{"compound": "hexagonal TaN (tantalum mononitride)", "space_group": "P-62m", "system": "lithium impurity atoms dissolved, rich limits from the elemental reference phases or the onset of spontaneous vacancy formation, neglecting secondary compound phases", "method": "r2SCAN meta-GGA", "remark": "this method missed its lab check; may not be converged with the cell's size; this route is in doubt", "Ta-rich equilibrium activation enthalpy of diffusion via V_Ta, with its most stable site as the zero of energy [eV]": 7.42, "equilibrium activation energy for diffusion by the Ta vacancy mechanism, relative to its most stable site (N-rich limit) [eV]": 4.72}
{"compound": "Ta2C", "space_group": "P-3m1", "system": "dissolved Zn, rich limits set by the pure elements or spontaneous vacancies, ignoring other compounds", "method": "RPBE on r2SCAN geometries", "remark": "the same calculation in r2SCAN missed its lab check", "Ta-rich equilibrium activation enthalpy of diffusion via V_Ta, with its most stable site as the zero of energy [eV]": 7.85, "equilibrium activation energy for diffusion by the Ta vacancy mechanism, relative to its most stable site (C-rich limit) [eV]": 6.86}